Computed values

DD-PBE0 on HSE06 geometries gives the Al-vacancy pair (Al$_\text{Zn}$–V$_\text{In}$) in InGaZnO$_{4}$ (indium gallium zinc oxide) [P2/m, no. 10] (Ga and Zn ordered in rows, charge -1, spin 1/2, on the In site with 6 O at a mean 2.19 Å, about Cs symmetry, nucleus: In with 6 O at 2.11 to 2.29 Å, 3.97 Å from the atom with the most spin, mean of 2 alike) (remark: the isotropic part lacks core polarization) a ¹¹⁵In isotropic hyperfine constant of -2.81 MHz and a ¹¹⁵In dipolar hyperfine coupling T (A∥ = A$_{iso}$ + 2T) of 0.25 MHz. r2SCAN+rVV10 gives the reaction Hf-O + HF → Hf-F + H-O of one molecule with one Hf-O bond in HfAl$_{2}$O$_{5}$ in the amorphous state (at one 2.12 Å bond picked for a low transition state, with the attacked Hf bonded to 6 O, and the leaving O to 2 Al and 1 Hf at angles of 100° and 106° to the bond, before the molecule comes) (remark: a learned potential made the glass) a Bader charge on the attacked Hf atom of 2.61 e and a Bader effective charge of the departing O atom of -1.55 e.